Crystal	Symmetry	System	experimental value	Method	Remark	Result
A-type Y2O3	P-3m1	(0001) surface, 5.8 Å film	Y2O3 (cubic, Ia-3): mean surface energy 1.66 J/m² (surface enthalpy)	MACE-MPA-0+D3(BJ) (machine-learned potential)	-	γ_surf 1.04 J m-2
HfZr2TiO8	I-4	neutral Zr vacancy (4-fold site), 24-atom cell, from the pure elements	-	DFT (PBEsol)	-	E_f 15.28 eV
orthorhombic ordered WS1.5Se0.5	Pmc21	nanosheet, 1 layer thick	-	PBE+D3(BJ)	-	average nearest-neighbor distance ⟨dNN⟩ 2.429 Å; thickness d from the bottommost to the topmost atom 3.311 Å; a-axis length 3.189 Å; unit-cell edge length b 5.517 Å
tetragonal ZrO2 (101)	-	8.8 Å thick layer	ZrO2 (tetragonal, P42/nmc): mean surface energy 0.9 J/m² (powder, nanostructure, surface enthalpy, nanocrystalline, area from XRD crystallite size, oxide melt solution calorimetry)	rigid-ion Morse (force field)	doubtful	γ_surf 1.58 J m-2
hcp Ru (11-20)	-	5.4 Å thick layer	-	DFT (PBE)	-	DOS within ~0.2 eV of EF 1.604 states/eV per atom
211 MAX phase Nb2AlC	-	neutral V_C center, 32-atom supercell, referenced to the pure elements	-	DFT (PBE)	-	E_f 2.53 eV
Heusler LiPd2Ga	Fm-3m	-	-	DFT (PBEsol)	doubtful	DOS within ~0.4 eV of EF 0.361 states/eV per atom
orthorhombic GeC2O6	C222	-	-	DFT (PBEsol)	-	cell volume per atom 10.5 Å³/atom